Crystal & Case & Theory & Remark & Result \\
\hline
slab model of the orthorhombic Pca21 HfO2 (010) surface (free-standing, 8 cation layers) & polarization along c, H2O adsorbed on both sides, 2 per side per 26 Å² surface cell & PBEsol on r²SCAN+rVV10 geometries & the same calculation in r2SCAN+rVV10 missed its lab check & surface energy (mean of both faces, relative to the crystal and free H2O at 0 K) -0.2 J m-2; adsorption energy per H2O relative to the bare film (negative if favorable) -1.737 eV \\
free-standing (112) slab of tetragonal (P42/nmc) Hf0.5Zr0.5O2 with 8 cation layers & 2 H2O adsorbed on each side of the slab per 37 Å² cell, Hf and Zr on alternating planes, indexed to a 3.6 × 3.6 × 5.2 Å bulk cell & PBEsol on r²SCAN+rVV10 geometries & the same calculation in r2SCAN+rVV10 missed its lab check; it may have no barrier to the lower form; only metastable & surface energy (mean of both faces, relative to the crystal and free H2O at 0 K) 0.1 J m-2 \\
a free-standing (010) film of 6 cation layers cut from polar orthorhombic (Pca21) ZrO2 & polar axis c, with 2 H2O taken up on each face per 27 Å² cell & LDA on r²SCAN+rVV10 geometries & the same calculation in r2SCAN+rVV10 missed its lab check & surface energy (mean of both faces, relative to the crystal and free H2O at 0 K) -0.5 J m-2; adsorption energy per H2O relative to the bare film (negative if favorable) -1.994 eV \\